Computed values

1. α-cristobalite SiO2(101) with 4.9 single silanols per nm², etch step (*O)3SiCl + H2O(g) → (*O)2SiCl(OH) + *OH (H2O breaking the Si-O back bond), 1.63 nm² cell: rev-vdW-DF2//r²SCAN+rVV10 (remark: r2SCAN+rVV10 missed its lab check on barriers; a higher saddle may lie on the way) activation energy from the adsorbed state 1.70 eV
2. Si (Fd-3m) with O on 3.12% of the Si sites (1.5×10²¹ cm⁻³), periodic array of neutral dopants, at the undoped r2SCAN lattice, site symmetry mm2, no spin-orbit coupling: TASK on r²SCAN geometries (remark: not checked against measurements; the host is distorted throughout the cell) change in VBM energy due to doping, with the host atom cores as reference -0.157 eV, Bloch spectral weight of the VB edge 70 %, O-projected weight of the valence-band edge 1.9 %, E_C(doped) − E_C(undoped) with the host cores aligned 0.030 eV, retained spectral weight at the conduction band minimum (CBM) 89 %, CBM weight on O 1.5 %
3. bare bixbyite-type Y2O3(111), top Y atom (originally bonded to 5 O) carrying 3 Cl and 1 CH3CN (the surface has 3 H on its O atoms), in-plane supercell area: 1.94 nm2: r²SCAN+rVV10 (remark: a state may be metastable) Bader net atomic charge (NAC) of Y 2.20 e, Σq_Bader over the ligands -2.41 e, outward movement of the Y atom 0.82 Å, shortest bond length between the Y atom and the surface 2.14 Å, remaining surface coordination of the Y atom, ligands excluded 3
4. zincblende gallium arsenide (F-43m, cubic), N_As–Si_As pair, defect charge -1, Cs point symmetry: RPBE at r²SCAN's lattice mean N–Ga distance over 4 neighbors of the defect N atom in a 64-site cell with one k-point 2.083 Å, mean Si–Ga distance over 4 neighbors of the defect Si atom in a 64-site cell with one k-point 2.387 Å